formula  space group  case  functional  remark  result
CoSi₂  Fm-3m  fluorite-type structure, in tension along [211], other stresses relaxed  r2SCAN  -  lowest phonon frequency at 7.5% tensile strain (small-supercell wavevectors, translational modes excluded, negative if imaginary) 1.44 THz
BaO₃Zr  Pm-3m  cubic perovskite structure, in tension along [100], other stresses relaxed  r2SCAN  past the first instability in r2SCAN  lowest phonon frequency at 5% tensile strain (small-supercell wavevectors, translational modes excluded, negative if imaginary) -3.71 THz; lowest phonon frequency at 10% tensile strain (small-supercell wavevectors, translational modes excluded, negative if imaginary) -7.33 THz; lowest phonon frequency at 17.5% tensile strain (small-supercell wavevectors, translational modes excluded, negative if imaginary) -9.45 THz
CMo₂  Pbcn  ζ-Fe2N-type structure, axes a < c < b, in tension along [100], other stresses relaxed  r2SCAN  -  lowest phonon frequency at 12.5% tensile strain (small-supercell wavevectors, translational modes excluded, negative if imaginary) 2.39 THz
Ag  Fm-3m  in shear on (001) along [110], other stresses relaxed  r2SCAN  past the first instability in r2SCAN  lowest phonon frequency at 14% shear strain (small-supercell wavevectors, translational modes excluded, negative if imaginary) 0.82 THz; lowest phonon frequency at 17.5% shear strain (small-supercell wavevectors, translational modes excluded, negative if imaginary) -0.40 THz
Ti2N  P42/mnm  anti-rutile-type structure, in tension along [100], other stresses relaxed  r2SCAN  -  lowest phonon frequency at 22.5% tensile strain (small-supercell wavevectors, translational modes excluded, negative if imaginary) 3.81 THz
Co  Fm-3m  in tension along [111], other stresses relaxed  PBEsol  past the first instability in PBEsol  lowest phonon frequency at 12.5% tensile strain (small-supercell wavevectors, translational modes excluded, negative if imaginary) -1.78 THz; lowest phonon frequency at 20% tensile strain (small-supercell wavevectors, translational modes excluded, negative if imaginary) -3.65 THz